Computed values

1. planar-constrained hexagonal h-Al0.67Sc0.33N with 8.33% of the cations replaced by Ca and 8.33% by Ti, relaxed lattice parameters and positions (zero stress), one Al24Sc16Ti4Ca4N48 SQS, no configurational averaging: r²SCAN+rVV10 volume per cation site 23.13 Å3, c/a ratio 1.245
2. wurtzite Al0.75Sc0.25N with Hf on 4.17% of the cation sites and C on 4.17% of the anion sites, stress-free, one quasi-random Al34Sc12Hf2C2N46 cell, lowest unconstrained path found for polarization reversal in 48 formula units: r²SCAN+rVV10 saddle-point volume per cation site 23.04 Å3, transition-state c/a ratio 1.507, calculated E_gap (at the transition state) 2.92 eV
3. ZB Al0.67Sc0.33N containing 2.08% zinc and 2.08% hafnium (cation basis), relaxed lattice parameters and positions (zero stress), one Al30Sc16HfZnN48 SQS, no configurational averaging: r²SCAN+rVV10 volume per cation site 23.50 Å3
4. wurtzite Al0.67Sc0.33N with Y on 16.7% of the cation sites, (0001) film at 0% biaxial strain, one quasi-random Al24Sc16Y8N48 cell, lowest unconstrained path found for polarization reversal in 48 formula units: r²SCAN+rVV10 saddle-point volume per cation site 25.10 Å3, transition-state c/a ratio 1.469, calculated E_gap (at the transition state) 2.68 eV
5. Pca2₁ ZrO2 with 6.25% Ca on cation sites, compensated by vacancies on 3.12% of O sites, (001) layer under equibiaxial strain of 0%, one Zr30Ca2O62 special quasi-random cell, domain-wall-free switching through Pbcm with oxygen displaced across the cation layers: r²SCAN+rVV10 (remark: the polar phase is strongly distorted) saddle-point volume per cation site 33.51 Å3, calculated E_gap (at the transition state) 3.72 eV
6. tetragonal P42/nmc Hf0.75Zr0.25O2 with Ca substituting 6.25% of the cation sites and charge-compensating vacancies on 3.12% of the O sites, relaxed lattice parameters and positions (zero stress), one Hf23Zr7Ca2O62 SQS, no configurational averaging: r²SCAN+rVV10 (remark: the tetragonal cell is distorted, and is tetragonal only on average) volume per cation site 33.35 Å3
7. Pca2_1 Hf0.5Zr0.5O2:Sr with 3.12% Sr on the cation sublattice and 1.56% compensating plus 1.56% uncompensated V_O on the O sublattice, fully relaxed, one Zr16Hf15SrO62 SQS, uniform switching through the tetragonal P4_2/nmc structure: r²SCAN+rVV10 saddle-point volume per cation site 33.82 Å3, calculated E_gap (at the transition state) 1.57 eV
8. wurtzite AlN alloyed with Ca and Hf at 8.33% and 8.33% of the cation sites, respectively, (0001) film under -1% biaxial strain, one quasirandom Al40Ca4Hf4N48 supercell, lowest of the unconstrained polarization-reversal paths found, 48 f.u. reversed: r²SCAN+rVV10 saddle-point volume per cation site 22.39 Å3, transition-state c/a ratio 1.622, calculated E_gap (at the transition state) 3.16 eV